DFT results

Sc₄SiGe₃O₁₄ (P1)
functional: DFT-PBEsol
volume: 12.0 Å³ per atom

Pt₄SrSb₆ (C2/c)
functional: PET-OMat-S (machine-learned potential)
volume: 25.2 Å³ per atom

InK₂Cl₃ (Immm)
functional: MS0
volume: 32.0 Å³ per atom

PbSnLa₂O₂ (P4mm)
functional: TM
volume: 23.3 Å³ per atom

Sn₆CuNi (R-3)
functional: DFT-PBEsol
volume: 22.5 Å³ per atom

CdBeSe₂ (Pmc2₁)
functional: DFT (r2SCAN)
volume: 22.4 Å³ per atom

Ga₃Al₅P₄As₄ (P1)
functional: PET-OMat-S (machine-learned potential)
volume: 17.8 Å³ per atom

Rh10SiGe5 (Pm)
functional: DFT (r2SCAN)
volume: 14.1 Å³ per atom